Calculated properties

crystal	system	functional	remark	result
α-AlF3(01-12) at its sixfold-coordinated site	ligand transfer F* + AlCl(CH3)2 → Cl* + AlF(CH3)2, which hands Cl to a top Al atom (originally bonded to 6 F; already with 2 Cl in place of as many F), 1.92 nm² cell	RPBE//r²SCAN+rVV10	not checked against measurements; the ligand ends on another atom	reaction energy (from the separated reactants to the separated products) 0.24 eV
dissociation step *CH2CH → *CH2 + *CH on the (100) facet of Ir	-	rev-vdW-DF2	not checked against measurements	reaction energy (each species adsorbed separately) -0.42 eV
CH3CHCH(ads) → CH2CHCH(ads) + H(ads) on the Rh(100) surface	-	RPBE//rev-vdW-DF2	not checked against measurements	reaction energy (each species adsorbed separately) -0.15 eV
HfI4* + SiI3* → HfI3* + SiI4* on the Si-terminated HfSi(210) surface, Miller indices referred to axes b < c < a	-	rev-vdW-DF2	this method puts whole depositions too far uphill; an adsorbate has partly split; a pose with a barely broken bond is lower	reaction energy (each species adsorbed separately) 0.43 eV
clean Si0.75Ge0.25(001)-(2×1) at the in-plane lattice constant of Si (−1.0% strain)	reaction Te (adatom) + Si (top layer) → Te (top layer) + Si (adatom) (an adatom's exchange into the top layer), 2.36 nm² cell	rev-vdW-DF2//r²SCAN+rVV10	not checked against measurements; a bare dimer is flat rather than buckled in some state; one random arrangement of the alloy	reaction energy 0.70 eV
OH-functionalized amorphous SiO2 (4.1 groups/nm²)	reaction O-H* + O-SnMe(NMe2)2* → (O)2SnMe(NMe2)* + HNMe2 (later ligand exchange; following O-H* + SnMe(NMe2)3 → O-SnMe(NMe2)2* + HNMe2; the grafted Sn is bonded to one O of the surface), 1.45 nm² cell	r²SCAN+rVV10	not checked against measurements; one patch of a glass that a learned potential made	reaction energy (to the separated products) 0.61 eV; reaction energy (to the separated products, at the best site found) 0.41 eV; reaction energy (to the adsorbed products, before desorption) -0.48 eV; desorption energy of the gaseous product 1.08 eV
a-Ga2O3	reaction Ga-O + NH3 → Ga-NH2 + H-O of one molecule with one Ga-O bond, lowest found in a search over such bonds	r²SCAN+rVV10	this method missed its lab check on reaction energies; a learned potential made the glass; the search is unsure in glasses with a metal; the attacked bond doesn't fully break; includes a lasting rearrangement of the glass	reaction energy (from the free gas and the empty glass, negative if favourable) -1.18 eV
reaction AlCpCl2* → AlCpCl* + Cl* on Al-terminated D023-ZrAl3(110)	-	optB88-vdW//rev-vdW-DF2	this method puts whole depositions too far uphill	reaction energy (each species adsorbed separately) 0.01 eV
SiH3CH3* dissociation to SiH2CH3* and H* on the Co/Si-terminated CoSi(100) surface with 13.7 preadsorbed Si atoms per nm²	1.17 nm² cell	RPBE//rev-vdW-DF2	not checked against measurements	reaction energy (each species adsorbed separately) -1.23 eV
reaction Al(Me-amd)* → Al* + Me-amd* on Al-terminated Ni2Al3(10-11)	Me-amd: N,N'-dimethylacetamidinate	rev-vdW-DF2	this method puts whole depositions too far uphill	reaction energy (each species adsorbed separately) -0.45 eV
a-Hf2Si2O5N2	reaction Si-O + NH3 → Si-NH2 + H-O of one molecule with one Si-O bond, at one 1.65 Å bond picked as typical, with the attacked Si bonded to 2 O and 2 N, and the leaving O to 1 Si and 2 Hf at angles of 85° and 133° to the bond	r²SCAN on r²SCAN+rVV10 geometries	the same calculation in r2SCAN+rVV10 missed its lab check on reaction energies; a learned potential made the glass; other bonds change too; the search is unsure in glasses with a metal; includes a lasting rearrangement of the glass	reaction energy (from the free gas and the empty glass, negative if favourable) 1.60 eV
the reaction Co(tmeda)Cl2* + Si* → Co(tmeda)Cl* + SiCl* on Co/Si-terminated CoSi2(110)	tmeda: tetramethylethylenediamine	optB88-vdW//rev-vdW-DF2	this method puts whole depositions too far uphill	reaction energy (each species adsorbed separately) -0.91 eV